Simulation summary

Formula	Space group	Case	Theory	Remark	Result
cotunnite-type CdF₂	-	under biaxial strain of +1% in the (010) plane	BLYP	doubtful	hole mass (harmonic mean over directions) 5.804 m_e
Ga4Al2P3As3	Pm	-	DFT (LDA)	-	hole mass (harmonic mean over directions) 0.171 m_e
zinc-blende MgSe	F-43m	+1.12% shear strain between [001] and [110]	PBEsol+D3(BJ)	-	hole mass (harmonic mean over directions) 0.496 m_e; energy relative to the unstrained cell 0.217 meV/atom; shear stress 0.240 GPa
C6H4N2O	P21/c	at 0.5 GPa	rVV10	doubtful	hole mass (harmonic mean over directions) 4.583 m_e
trigonal Pb₃SeTe₃Zn	P3m1	-	DFT-PBEsol	-	hole mass (harmonic mean over directions) 0.464 m_e; median energy of the optical transitions 3.341 eV
orthorhombic AgCd₂GaS₄	Pmn2₁	-3.6% strain along [001], no Poisson relaxation	PBEsol+D3(BJ)	-	hole mass (harmonic mean over directions) 0.432 m_e
NaTaF6	P42/mcm	+4.5% shear strain between [001] and [110]	DFT-PBEsol	-	hole mass (harmonic mean over directions) 4.889 m_e; energy relative to the unstrained cell -0.016 meV/atom; shear stress 0.031 GPa
monoclinic C₆H₄BrNO₃	P2₁/c	at 1 GPa	optB88-vdW	-	hole mass (harmonic mean over directions) 1.455 m_e
monoclinic CdHgTe₄Zn₂	Pm	under biaxial strain of -2.4% in the (001) plane	DFT-r2SCAN	-	hole mass (harmonic mean over directions) 0.206 m_e; energy relative to the unstrained cell 9.325 meV/atom; mean in-plane stress, positive in tension -1.919 GPa
BaZnO2	P3121	-1% uniaxial strain along [0001]	DFT-PBEsol	-	hole mass (harmonic mean over directions) 2.765 m_e; energy relative to the unstrained cell 0.477 meV/atom; uniaxial stress, positive in tension -0.858 GPa
C4H3RuO4P	Cc	-	r2SCAN+rVV10	doubtful	hole mass (harmonic mean over directions) 6.527 m_e
hexagonal Mg₂O₅Y₂	P6₃/mmc	-	DFT-r2SCAN	doubtful	hole mass (harmonic mean over directions) 1.509 m_e
TlICl6	R-3m	-	DFT-PBEsol	-	hole mass (harmonic mean over directions) 2.027 m_e
cubic NaTaO3	Pm-3m	-	DFT-HSE06	doubtful	hole mass (harmonic mean over directions) 1.518 m_e
cubic Cl₆KV	F4̄3m	-	rSCAN	doubtful	hole mass (harmonic mean over directions) 1.959 m_e
tetragonal AgBaO₄P	P4̄2c	-	DFT (LDA)	-	hole mass (harmonic mean over directions) 1.949 m_e